When Ge₂TiSiN₄O₂ (space group #1) is calculated with PBEsol, the average distance between Ti and its 4 nearest neighbours is 1.878 Å.
We ran PBEsol on TiGeSi₂N₄O₂ (space group #1) and found that its average distance between Ti and its 4 nearest neighbours is 1.877 Å.
We ran r²SCAN+D3(BJ) on W₂Ti₂S₅Te₃ (space group #8) and found that its average distance between Ti and its 4 nearest neighbours is 2.406 Å.
We ran r2SCAN on Ti2GeO6 (space group C2) and found that its average distance between Ti and its 4 nearest neighbours is 1.814 Å and its average distance between Ge and its 4 nearest neighbours is 1.748 Å.
We ran PBEsol on TiSiO₄ (titanium orthosilicate) (space group #5) and found that its average distance between Ti and its 4 nearest neighbours is 1.800 Å.
When Sc₂Ti₂O₇ (space group #12) is calculated with LDA, the average distance between Ti and its 4 nearest neighbours is 1.826 Å.
We ran r2SCAN on TiSnGeSiO8 (space group P1) and found that its average distance between Ti and its 4 nearest neighbours is 1.802 Å.